DFT results

When HfZrRhZn (No. 99) is calculated with r²SCAN, the ρλ figure of merit along the worst transport axis is 15.9 ×10⁻¹⁶ Ω m². We ran r²SCAN on MnNi14Ir (Amm2) and found that its ρλ figure of merit along the worst transport axis is 12.0 ×10⁻¹⁶ Ω m² and its transport spin polarization P$_t$ is 43 %. We ran r²SCAN on Ca$_5$Pa$_3$N$_8$ (No. 166) and found that its ρλ figure of merit along the worst transport axis is 50.3 ×10⁻¹⁶ Ω m² and its transport spin polarization P$_t$ is 20 %. When CoTeSe2 (C2/m) is calculated with r²SCAN, the ρλ figure of merit along the worst transport axis is 42.3 ×10⁻¹⁶ Ω m². When Rh2InGa2 (P4/mbm) is calculated with r²SCAN, the ρλ figure of merit along the worst transport axis is 25.6 ×10⁻¹⁶ Ω m². We ran r²SCAN on Ba$_5$Au (No. 8) and found that its ρλ figure of merit along the worst transport axis is 256 ×10⁻¹⁶ Ω m² and its transport spin polarization P$_t$ is -14 %. We ran r²SCAN on SrCu$_3$Si (No. 129) and found that its ρλ figure of merit along the worst transport axis is 13.9 ×10⁻¹⁶ Ω m². When TiV3Mo4 (P4/mmm) is calculated with r²SCAN, the ρλ figure of merit along the worst transport axis is 5.70 ×10⁻¹⁶ Ω m². When CaCuAl$_2$ (No. 63) is calculated with r²SCAN, the ρλ figure of merit along the worst transport axis is 18.9 ×10⁻¹⁶ Ω m².